Simulation summary

With DFT-r2SCAN, we obtain for Cd on Li's site in ferroelectric LiTaO3 [R3c] a d_min(Cd–O), q = +1 of 2.15 Å and a magnitude of the Cd displacement from its lattice site for defect charge +1 of 0.26 Å.
Calculations on Cd on the Zr site in ordered PbZr0.5Ti0.5O3 [R3m] with DD-RSH-CAM (remark: this charge state isn't settled) yield a d_min(Cd–O), q = +2 of 2.11 Å, a magnitude of the Cd displacement from its lattice site for defect charge +2 of 0.19 Å, a d_min(Cd–O), q = -2 of 2.14 Å and a magnitude of the Cd displacement from its lattice site for defect charge -2 of 0.11 Å.